Formula, System, Method, Remark, Log10 of an upper bound on the high-pressure rate constant in s⁻¹ (200 °C), Log10 of an upper bound on the high-pressure rate constant in s⁻¹ (300 °C), Log10 of an upper bound on the high-pressure rate constant in s⁻¹ (400 °C)
gas-phase reaction Ti(NMe2)3(OPh) → Ti(NMe2)3 + OPh, -, a collision-limit estimate on CCSD(T)//PBE0-D3(BJ), not checked against measurements, -24.9, -17.1, -11.6
gas-phase reaction Pb(OH)4 → Pb(OH)3 + OH, -, a collision-limit estimate on PBE0-D3(BJ), not checked against measurements, -7.2, -2.8, 0.3
gas-phase reaction Cu(hfac)(NH3) → Cu(hfac) + NH3, hfac: hexafluoroacetylacetonato, a collision-limit estimate on r2SCAN-D4//PBE0-D3(BJ), not checked against measurements, 0.4, 3.3, 5.4
gas-phase reaction SiF3(OSiH3) → SiF2(OSiH3) + F, -, a collision-limit estimate on r2SCAN-D4//PBE0-D3(BJ), not checked against measurements, -55.9, -43.1, -34.1
gas-phase reaction Ti(NMe2)(OiPr)3 → Ti(OiPr)3 + NMe2, -, a collision-limit estimate on PBE0-D3(BJ), not checked against measurements, -10.5, -4.9, -1.1
gas-phase reaction GeCl3(NH2) → GeCl3 + NH2, -, a collision-limit estimate on CCSD(T)//PBE0-D3(BJ), not checked against measurements, -21.2, -14.4, -9.6
gas-phase reaction MoCl4(OH) → MoCl4 + OH, -, a collision-limit estimate on ωB97M-V//PBE0-D3(BJ), not checked against measurements, -8.4, -3.9, -0.9
gas-phase reaction ReO3Me → ReO2Me + O, -, a collision-limit estimate on r2SCAN-D4//PBE0-D3(BJ), not checked against measurements; a ground state's spin is unsure, -56.0, -43.1, -34.0
gas-phase reaction CrO2H2 → CrO2H + H, -, a collision-limit estimate on PBE0-D3(BJ), not checked against measurements, -4.9, -1.0, 1.7
gas-phase reaction BMe2Et → BMeEt + Me, -, a collision-limit estimate on ωB97M(2)//PBE0-D3(BJ), not checked against measurements, -29.3, -20.9, -15.0
gas-phase reaction Ru(PhEt)(C4H6) → Ru(C4H6) + PhEt, "C4H6: butadiene, PhEt: ethylbenzene", a collision-limit estimate on CCSD(T)//PBE0-D3(BJ), not checked against measurements, -17.0, -10.5, -6.0
gas-phase reaction AsH2(OiPr) → AsH2 + OiPr, -, a collision-limit estimate on CCSD(T)//PBE0-D3(BJ), not checked against measurements, -12.7, -7.3, -3.5